{"formula": "ε-indium monoselenide", "case": "ε_[0001] = -2%, uniaxial", "xc": "rev-vdW-DF2", "lowest optical phonon at the zone centre (negative if imaginary) [cm⁻¹]": 21.10}
{"formula": "Zr2TiS3H3Cl3", "sg": "Cm", "xc": "r2SCAN+D3(BJ)", "lowest optical phonon at the zone centre (negative if imaginary) [cm⁻¹]": 139.6}
{"formula": "Mg3HgTe4", "sg": "P-43m, no. 215", "xc": "r²SCAN", "lowest optical phonon at the zone centre (negative if imaginary) [cm⁻¹]": 33.20, "mean lattice thermal conductivity at 300 K with a single isotope of each element [W/(m K)]": 2.696}
{"formula": "hafnium diselenide", "sg": "R-3m, no. 166", "xc": "r2SCAN+D3(BJ)", "lowest optical phonon at the zone centre (negative if imaginary) [cm⁻¹]": 104.1, "mean lattice thermal conductivity at 300 K [W/(m K)]": 8.689, "lattice thermal conductivity across the c axis at 300 K [W/(m K)]": 12.07, "lattice thermal conductivity along the c axis at 300 K [W/(m K)]": 1.931, "mean lattice thermal conductivity at 300 K with a single isotope of each element [W/(m K)]": 8.765}